Computed values

With PET-OMAD-S (machine-learned potential), we obtain for ordered GeTe0.5Se0.5 in P2/m (remark: doubtful: it includes the strain energy of another functional's geometry) a mixing energy relative to GeTe and GeSe in the R-3m structure of 6.535 meV/atom.